[DFT (r2SCAN)] monoclinic Ti6C5 (space group C2/m), isolated Al solute atom: enthalpy of dissolution per Al atom = 1.44 eV, ΔH_sol(Al) at saturation = 1.81 eV, lattice volume change per dissolved aluminum atom = -0.8 Å³
[DFT (r2SCAN)] CoNi3Si4 (space group Pm), dilute Al solute: enthalpy of dissolution per Al atom = -0.24 eV, ΔH_sol(Al) at saturation = 0.51 eV, lattice volume change per dissolved aluminum atom = 1.8 Å³
[DFT (r2SCAN)] orthorhombic Ti2GeSi3 (space group Pmmn), isolated Al solute atom: enthalpy of dissolution per Al atom = -0.22 eV, ΔH_sol(Al) at saturation = -0.03 eV, lattice volume change per dissolved aluminum atom = 1.8 Å³
[DFT (r2SCAN)] hexagonal GaZr3C2 (space group P63/mmc), isolated Al solute atom: enthalpy of dissolution per Al atom = -0.43 eV, ΔH_sol(Al) at saturation = 0.18 eV, lattice volume change per dissolved aluminum atom = 1.3 Å³